formula	space group	functional	remark	heat of formation [eV per atom]
TiSi2-type RuAl2	-	SCAN	doubtful: it includes the strain energy of another functional's geometry	-0.85
rhombohedral TiVWFe9	R3m, rhombohedral	PET-OMat-S (machine-learned potential)	-	-0.02